{"formula": "Ag₂CdSnSe₄", "sg": "Pm, monoclinic", "xc": "r²SCAN+rVV10", "density of states at the Fermi energy including spin-orbit interaction [per eV per atom]": 0.04}